monoclinic Cu₂AuF₆ (C2/c, #15)
functional: r2SCAN+U
main component V_zz of the EFG tensor at Au: -2.38 ×10²¹ V/m²
η of the EFG at Au: 0.81

orthorhombic Sr₅AuAs₂O (Cmc2₁, #36)
functional: r2SCAN+rVV10
main component V_zz of the EFG tensor at Au: 26.2 ×10²¹ V/m²
η of the EFG at Au: 0.26
magnitude of e²qQ/h at the Au site: 346 MHz
highest ν_NQR(Au): 175 MHz

orthorhombic Sc₅IrBi₂ (Pnma, #62)
functional: r²SCAN
main component V_zz of the EFG tensor at Ir: 13.6 ×10²¹ V/m²
η of the EFG at Ir: 0.96
magnitude of e²qQ/h at the Ir site: 269 MHz
highest ν_NQR(Ir): 154 MHz

orthorhombic Ca₂Rh₃Ir₂B₄ (Fmmm, #69)
functional: r²SCAN
main component V_zz of the EFG tensor at Ir: 29.9 ×10²¹ V/m²
η of the EFG at Ir: 0.34